First-principles data

At the PET-OMat-S (machine-learned potential) level, 4H-carborundum shows a relative total energy (P3m1 phase taken as zero) of -447.8 meV atom⁻¹.

At the DFT-LDA level, ZrPdSe4 (space group P2/m) shows a V/N of 21.3 Å^3/atom.